DFT results

Crystal & Space group & System & Method & Remark & Result \\
\hline
Fe2Ni & P-3m1 & (10-11) surface, 7.9 Å film & GGA-PBE & doubtful: it includes the strain energy of another functional's geometry & surface energy 2.28 J/m^2 \\
Ga3AlP4 & Amm2 & - & GGA-PBEsol & - & calculated largest gap near E$_F$ 1.475 eV; calculated energy gap between occupied and unoccupied states 1.475 eV \\
TaAl$_3$ & Cmmm, no. 65 & W substituting for Ta (W$_{Ta}$), 1/9 substitution & PET-OMAD-S (machine-learned potential) & - & substitution energy E$_{sub}$ 0.62 eV \\
In2CS & P3m1 & (11-20) surface, 7.6 Å film & r2SCAN+SOC & doubtful: it includes the strain energy of another functional's geometry & surface energy 0.86 J/m^2 \\
MgZnO2 & P3m1 & N substituting for O (next to 3 Mg and 1 Zn), under +0.8% of biaxial strain in the (0001) plane, 5.56% N & PBE+D3 & - & cell spin magnetic moment 1 Bohr magnetons; maximum local spin moment 0.634 Bohr magnetons \\
B2AsSb & R3m & - & GGA-PBEsol & - & length of lattice vector a 3.546 angstrom; unit-cell parameter c 17.41 angstrom; ρ 5.738 g/cm^3; mean nearest-neighbour distance 2.116 angstrom; separation of the closest pair of atoms 2.055 angstrom \\
ScTaO4 & I-4m2 & - & MACE-MPA-0 (machine-learned potential) & - & polycrystalline shear modulus in the Voigt-Reuss-Hill approximation 55.52 GPa; modulus of elasticity (Hill average) 149.8 GPa; elastic modulus C$_{11}$ 337.2 GPa; elastic modulus C$_{12}$ 103.9 GPa; elastic modulus C$_{13}$ 116.4 GPa; elastic modulus C$_{33}$ 189.5 GPa \\
orthorhombic ZnGeN$_2$ & Pna2$_1$, no. 33 & (100) surface plane, 11.0 Å thick film & MACE-MPA-0 (machine-learned potential) & - & surface energy 1.51 J/m^2 \\